Calculated properties

With r²SCAN+rVV10, we obtain for LaY7O12 (C2/c) a shear modulus of 62 GPa and a Young's modulus of 163 GPa.

With r2SCAN, we obtain for Sm₂CuGe₂O₈ (Cm, #8) a shear modulus of 43 GPa and a Young's modulus of 113 GPa.

With r2SCAN, we obtain for the strontium bismuth oxide Sr₂Bi₂O₅ (Pnma, #62) a shear modulus of 28 GPa and a Young's modulus of 72 GPa.

Calculations on the lanthanum zirconium nitride La₃Zr₅N₈ (R3̄m, #166) with r2SCAN yield a shear modulus of 121 GPa and a Young's modulus of 302 GPa.

Calculations on Ti2GeSi3 (C2221) with r2SCAN yield a shear modulus of 115 GPa and a Young's modulus of 271 GPa.

Calculations on the silver tin selenide AgSn₄Se₈ (R3̄m, #166) with r²SCAN+rVV10 yield a shear modulus of 24 GPa and a Young's modulus of 60 GPa.

With r2SCAN, we obtain for intermetallic Ca₁₁Pt₄In₉ (Cmmm, #65) a shear modulus of 20 GPa and a Young's modulus of 53 GPa.

With r2SCAN, we obtain for HfMoO4 (C2/m) a shear modulus of 71 GPa and a Young's modulus of 184 GPa.